Computed values

## OH-terminated amorphous SiO2 (4.1 OH nm⁻²), etch step (*O)2Si(OH)2 + H2O(g) + H2O(g) → (*O)Si(OH)3 + *OH + H2O(g) (H2O breaking the Si-O back bond, with a second H2O as the proton's relay; once the site has reacted with 1 H2O), at the Si that starts bonded to O at 1.61, O at 1.63, O at 1.63 and O at 1.63 Å, whose 1.63 Å bond breaks, 1.45 nm² cell
r²SCAN+rVV10 results
remark: this method missed its lab check on barriers; a barrierless path may exist; one patch of a glass that a learned potential made; one site of one small amorphous model; the surface is metastable, as it has a lower form
activation barrier (from the adsorbed state): 1.38 eV
transition-state energy (relative to the separated reactants): -0.07 eV
reverse barrier (from the adsorbed products): 0.85 eV